Computed values

CH2CHCHC adsorbed on Rh(100) / optB88-vdW//rev-vdW-DF2 (remark: the same calculation in rev-vdW-DF2 missed its lab check) / E_form using CH₄ gas and H₂ gas as references: 3.20 eV